crystal, space group, method, remark, result
Li3NaTe2, P-4m2, DFT (PBEsol), without LO-TO splitting, ω_max(Γ) 355 cm^-1
LiRh2Zr, P4/mmm, DFT (PBEsol), -, Debye temperature from elastic constants 369.6 K
TiIr2Cu, P4/mmm, DFT (PBEsol), -, density of states N(E) averaged over approximately E_F ± 0.2 eV 0.828 states/eV per atom; average v_F 2.965 10⁵ m/s; shear modulus (VRH average) 119.3 GPa; E_VRH 311.4 GPa; c11 397.3 GPa; c12 196.1 GPa
Cd2B, P-3m1, DFT (PBEsol), -, minimum optical phonon frequency ω_min at the Γ point (imaginary modes negative) 31.82 cm^-1